DFT results

[r2SCAN+rVV10] Si0.5Ge0.5(100)-(2×1), with one H on each dimer atom, etch step (*Si)2GeH2 + H(g) → (*Si)GeH3 + *Si• (H• breaking the Ge-Si back bond, from the Ge side; once the site has reacted with 1 H2), at a site where one Ge atom starts bonded to H at 1.53, H at 1.54, Si at 2.39, Si at 2.40 Å, 1.22 nm² cell (remark: one random arrangement of the alloy): ZPE(product) − ZPE(separated reactants) = 0.19 eV
[r2SCAN + a Boltzmann size-effect model] trigonal Ni2Ga3 (space group P-3m1), (10-10)-oriented single crystal, current in the (10-10) plane at 90° to [-12-10], completely diffuse boundary scattering at the surfaces (remark: not checked against measurements; its bulk resistivity comes from a calculation that missed its lab check): thin-film resistivity at 295 K and 5 nm thickness = 20.9 μΩ·cm, thin-film resistivity at 295 K and 10 nm thickness = 15.7 μΩ·cm, thin-film resistivity at 295 K and 20 nm thickness = 12.6 μΩ·cm
[BEEF-vdW on rescaled rev-vdW-DF2 geometries] Al/Sc-terminated Al3Sc(111) with one Sc atom 2.6 Å below the surface replaced by Zr (remark: the same calculation in rev-vdW-DF2 missed its lab check on pure metals): substitution energy of Zr for Sc relative to bulk Zr and bulk Sc = -0.22 eV, ΔE_seg (this site minus the equivalent site at 4.9 Å depth) = -0.02 eV
[r2SCAN ΔSCF on r2SCAN+rVV10 geometries] gaseous N,N'-diisopropylformamidine (HiPr-fmd), C atom (bonded to H and 2 N), isolated, in vacuum: C 1s core-electron binding energy (CEBE) relative to vacuum after calibration to a single measured line = 291.88 eV, XPS chemical shift of C 1s vs. C bonded to 4 H in CH4(g) = 1.04 eV, C 1s XPS shift due to initial-state effects, relative to C with 4 bonded H neighbors in CH4 vapor = 2.09 eV, final-state contribution to the C 1s core-level shift relative to C bonded to 4 H in gas-phase CH4 = -1.05 eV
[r2SCAN+rVV10] Au adatom on a free-standing 1H-MoS2 monolayer with a single top-side S vacancy, biaxially stretched by 6%, transition state for permeation through the layer (remark: the highest hop lies on one face, not in the crossing): z − z_mid, with z_mid the mid-plane of the sheet = -2.91 Å, Bader effective charge of Au, positive for electron loss = 0.10 e, atomic moment of gold by Hirshfeld analysis = 0.31 μ_B, net spin moment = 3 μ_B, shortest gold–sulfur distance = 2.38 Å, shortest gold–molybdenum distance = 2.83 Å
[HSE06 on r2SCAN+rVV10 geometries] wurtzite GaN with Mg on 8.33% of the cation sites and O on 8.33% of the anion sites, stress-free, one quasi-random Ga44Mg4N44O4 cell, uniform polarization reversal through the layered hexagonal structure (remark: not checked against measurements): barrier height for polarization switching = 415.7 meV per formula unit
[r2SCAN] a-In-Ga-O (cation ratio In:Ga = 3:1), O atom (bonded to 4 In; 2.71 Å from the defect) at interstitial H (charge -1; as a hydroxyl; nearest metals In at 2.6 Å, In at 2.6 Å, In at 2.6 Å, In at 2.8 Å and In at 3.1 Å) (remark: not checked against measurements; a learned potential made the glass; it may ionize in a larger cell; metals trap two of the electrons, and in HSE06 such forms are almost never as stable as charge +1; includes a lasting rearrangement of the glass; without the cell's charged background, about 0.2 eV higher per unit of positive charge; with the core hole its sign may differ): O 1s binding energy shift in the initial-state approximation, relative to the O mean in the pristine film = -0.58 eV, initial-state chemical shift of the O 1s XPS binding energy from the same atom's defect-free value = -0.56 eV
[LAK on r2SCAN geometries] InGaZnO4 in the amorphous phase, O atom (bonded to 3 In and 1 Zn; 3.03 Å from the defect) at an O vacancy (charge +2; the missing O was bonded to 1 In, 1 Ga and 2 Zn; nearest metals Zn at 2.2 Å, Zn at 2.4 Å, In at 2.4 Å, Ga at 3.0 Å and In at 3.6 Å) (remark: such values missed their lab check; a learned potential made the glass; includes a lasting rearrangement of the glass; the sign means little, as η is near 1): C_Q(¹⁷O) = -1.15 MHz
[rev-vdW-DF2] surface-bound HCOO on the (111) facet of molybdenum, slab area 1.2 × 10⁻¹⁴ cm² per cell (remark: the surface itself rearranges; at best metastable in rev-vdW-DF2; a forced packing, past saturation): eΦ at an adsorbate coverage of 13.3 per nm² = 6.18 eV, average Bader charge per adsorbate at a coverage of 13.3 nm⁻² = -0.91 e
[ωB97M-V//ωB97X-D3(BJ)] gaseous Ni(dmap)2, dmap: 1-dimethylamino-2-propoxide: 2S+1 (ground state) = 1
[r2SCAN] sapphire (aluminum oxide), C at the Al position (remark: this charge state isn't settled): Bader charge of the C atom in charge state +1 = 2.35 e, Bader charge of the C atom in charge state 0 = 1.63 e, Bader charge of the C atom in charge state -1 = 1.06 e, Bader charge of the C atom in charge state -2 = 0.08 e, Bader charge of the C atom in charge state -4 = -1.13 e, Bader charge of the C atom in charge state -5 = -1.85 e
[ωB97M-V//ωB97X-D3(BJ)] gaseous AlF(NH2)2, name: diamidofluoroaluminium (remark: not checked against measurements; the ion is at best metastable): adiabatic electron affinity Eea = -0.28 eV, VDE of the anion = 0.60 eV
[PBEsol ΔSCF on r2SCAN geometries] diamond cubic Si (space group Fd-3m), Ga on Si's site next to interstitial H, charge 0, atom: Ga with 1 H at 1.72 Å and 3 Si at 2.35 to 2.37 Å, part of the defect (remark: such values missed their lab check, which had only other elements; one k-point can split like atoms by about 0.3 eV): Ga 2p XPS chemical shift vs. Ga on the Si site (q = -1) = 0.93 eV
[ωB97M-V//r2SCAN+rVV10] amorphous SiO2 surface bearing 4.1 OH groups per nm², inhibitor layer of pyrrole (bound by pyrrole + OH* → C4H4N* + H2O), 1.45 nm² of surface per supercell (remark: r2SCAN+rVV10 missed its lab check on layers' densities and losses; one patch of a glass that a learned potential made; the full layer is unfavourable at 200 °C and 100 Pa; the slab has a lower form; this layer may not form): saturation coverage θ_sat (filled until no sites remain or further molecules gain over 0.6 eV less than the first) = 2.8 molecules per nm²
[rev-vdW-DF2] bond scission of adsorbed CH2OH that gives CHOH* and H* on copper (111) (remark: this method missed its lab check): Ea from the adsorbed reactant = 0.85 eV
[PBEsol ΔSCF on r2SCAN+rVV10 geometries] clean m-ZrO2(-111), C atom (in C4F4; bonded to 2 C, and to Zr of the surface) of reacted hexafluorobutadiene (split into C4F4 (on O and Zr) and 2 × F (on Zr)), adsorbed at an areal density of 0.75/nm² (remark: not checked against measurements; other products may be lower; less sure, as electrons probably drifted into a level that the hole pulls down): core-level C 1s binding-energy shift (relative to C bonded to 2 C and F in gaseous C4F6) = -4.78 eV